[transition-state theory on r2SCAN+rVV10] a-SiO2 with an OH site density of 4.1 sites/nm², reaction OH* + iPrOH → OiPr* + H2O (iPrOH = isopropanol), 1.45 nm² supercell, gas pressure 10 Pa (remark: this method missed its lab check on sticking probabilities; one patch of a glass that a learned potential made; the slab has a lower form): Arrhenius activation energy at 250 °C, relative to the adsorbed state = 1.29 eV, lg(A/s⁻¹) for the forward reaction of the adsorbed reactant, T = 250 °C = 11.5, common logarithm of the forward reaction rate coefficient (per second, from the adsorbed state) at 250 °C = -0.8, log10(k_−1/s⁻¹) for the reverse step at 250 °C = 5.8, decadic logarithm of the reaction probability per incident molecule at 250 °C = -8.6
[transition-state theory on rev-vdW-DF2//r2SCAN+rVV10] a-Si3N4 slab terminated by NH2 (4.3 nm⁻²) and NH (4.3 nm⁻²), reaction N-H* + Hf(MeCp)2Me2 → N-Hf(MeCp)2Me* + CH4 (Hf(MeCp)2Me2 = dimethylbis(methylcyclopentadienyl)hafnium) at a full inhibitor layer of acetylacetone (enol) (bound by Hacac + NH2* → C5H7O2* + NH3; 3.4 per nm²), less one molecule per cell,, 1.16 nm² supercell, gas pressure 10 Pa (remark: not checked against measurements; its edge-sharing tetrahedra may be unusually reactive; one patch of a glass that a learned potential made; the slab has a lower form; with estimated vibrations): Arrhenius activation energy at 250 °C, relative to the adsorbed state = 2.46 eV, common logarithm of the forward reaction rate coefficient (per second, from the adsorbed state) at 250 °C = -12.4, decadic logarithm of the reaction probability per incident molecule at 250 °C = -24.1
[transition-state theory on HSE06-D3(BJ)//r2SCAN+rVV10] a-Al2O3 with an OH site density of 7.2 sites/nm², reaction Mo(C6H6)2 → Mo(C6H6)* + C6H6, 1.11 nm² supercell, gas pressure 10 Pa (remark: r2SCAN+rVV10 missed its lab check on sticking probabilities; a higher saddle may lie on the way; a lower path may exist; an upper limit; one patch of a glass that a learned potential made; the slab has a lower form): Arrhenius activation energy at 250 °C, relative to the adsorbed state = 1.78 eV, common logarithm of the forward reaction rate coefficient (per second, from the adsorbed state) at 250 °C = -3.7